Computed values

## Cs$_2$AgBiI$_5$Br (I4mm, no. 107)
HSE06@PBE results
computed bandgap energy: 1.52 eV

## LaSc$_2$NO$_2$ (11$\bar{2}$0) surface (P$\bar{3}$m1, no. 164), 8.0 Å film
hybrid DFT (HSE06) results
computed bandgap energy: 0.00 eV

## BeZnSe$_2$ (010) surface (Pmc2$_1$, no. 26), 13.2 Å film
hybrid DFT (HSE06) results
computed bandgap energy: 3.40 eV

## SrMgAg, (100) film, about 8 Å thick (on the ordered crystal's own axes), with Pt for the outermost Ag
hybrid DFT (HSE06) results
computed bandgap energy: 0.00 eV

## CaLaPTe (R3m), (11-20) surface, 6.5 Å film
hybrid DFT (HSE06) results
computed bandgap energy: 1.19 eV

## YCuP (P$\bar{6}$m2, no. 187)
WC results
computed bandgap energy: 0.00 eV

## Bi4TeSe5 (Cm)
DD-PBE0 results
computed bandgap energy: 0.51 eV

## Sr4In2Ga (R-3m)
HSEsol results
computed bandgap energy: 0.00 eV

## Mn2Rh6B (Fm-3m), (111) surface, 4.5 Å film
hybrid DFT (HSE06) results
computed bandgap energy: 0.00 eV

## YSc$_2$Ni$_3$ (110) surface (P4/mmm, no. 123), 9.0 Å film
HSE12s results
computed bandgap energy: 0.00 eV

## InAlGaP$_2$As (C2, no. 5)
DFT (PBEsol) results
computed bandgap energy: 1.14 eV

## SrBiO$_2$Br (P2$_1$/m, no. 11)
HSEsol results
computed bandgap energy: 4.54 eV